First-principles data

According to r2SCAN+rVV10, Fm-3m ScSb (100)/Fm-3m CrN (100) (remark: this method failed a lab check: work of separation) has a work of separation of 1.47 J/m².
According to r2SCAN+rVV10, Pnma SrCaSi (100)/P-3m1 TiS2 (0001) has a work of separation of 1.33 J/m², a smallest cross-interface atomic separation of 2.72 Å and an interfacial dipole of -3.72 eV.
According to r2SCAN+rVV10, Im-3m Fe(100) on I4/mmm OsAl2(001) (remark: this method failed a lab check: work of separation) has a work of separation of 3.22 J/m².
At the r2SCAN+rVV10 level, Pm-3m AuZn (100)/F-43m BAs (100) (remark: this method failed a lab check: work of separation) shows a work of separation of 2.47 J/m².
According to r2SCAN+rVV10, TiAl (101) bonded to SrO-terminated cubic perovskite-structured SrTiO3 (001) (remark: the interface didn't stay intact; this method failed a lab check: a work of adhesion's change between two substrates) has a work of separation of 1.32 J/m², a work of adhesion (limited to the metal's work of cohesion) of 1.32 J/m² and a contact angle (CA) of 111 degrees.
According to r2SCAN+rVV10, I4/mmm NbPd3(112) on P63/mmc Nb4AlC3(0001) has a work of separation of 4.48 J/m², a smallest cross-interface atomic separation of 2.61 Å and a ΔΦ (NbPd3 relative to Nb4AlC3) of 0.40 eV.
At the r2SCAN+rVV10 level, P63/mmc Zr3Al3C5 (0001)/Pm-3m TmIn3 (111) shows a work of separation of 2.21 J/m², a smallest cross-interface atomic separation of 3.04 Å and a ΔΦ (Zr3Al3C5 relative to TmIn3) of -0.52 eV.
At the r2SCAN+rVV10 level, P6422 TaSi2 (0001)/P6/mmm HfB2 (0001) shows a work of separation of 4.91 J/m², a smallest cross-interface atomic separation of 2.60 Å and a ΔΦ (TaSi2 relative to HfB2) of -0.48 eV.
According to r2SCAN+rVV10, Pm-3m TmMg (110)/Pnma Ca2GeO4 (010) (remark: this method failed a lab check: work of separation) has a work of separation of 1.34 J/m².
According to r2SCAN+rVV10, P6/mmm YSi2(10-10) on Fm-3m PaAs(100) has a work of separation of 1.59 J/m², a smallest cross-interface atomic separation of 2.74 Å and a ΔΦ (YSi2 relative to PaAs) of 1.29 eV.
According to r2SCAN+rVV10, F-43m CuBr (110)/F-43m GaAs (110) has a work of separation of 0.91 J/m², a min. cross-interface atomic distance of 2.29 Å and an interfacial dipole of 0.13 eV.
According to r2SCAN+rVV10, P-3m1 ThCu2P2(0001) on Fm-3m YN(100) has a work of separation of 1.57 J/m², a smallest cross-interface atomic separation of 1.96 Å and an interfacial dipole of 1.35 eV.
At the r2SCAN+rVV10 level, Fm-3m NbC (100)/R-3m Bi4Te3 (01-15) (remark: this method failed a lab check: work of separation) shows a work of separation of 0.81 J/m².
According to r2SCAN+rVV10, P6/mmm YSi2(10-10) on P63/mmc Co(10-10) has a work of separation of 3.45 J/m², a smallest cross-interface atomic separation of 2.24 Å and a ΔΦ (YSi2 relative to Co) of -0.20 eV.
According to r2SCAN+rVV10, P4/mmm TiAl(101) on C2/c YNbO4(22-1) (remark: this method failed a lab check: work of separation) has a work of separation of 1.80 J/m².
According to r2SCAN+rVV10, Sn (100) bonded to fluorite-structured CeO2 (111) (remark: this method failed a lab check: a work of adhesion's change between two substrates) has a work of separation of 0.82 J/m², a work of adhesion (limited to the metal's work of cohesion) of 0.82 J/m² and a contact angle (CA) of 68 degrees.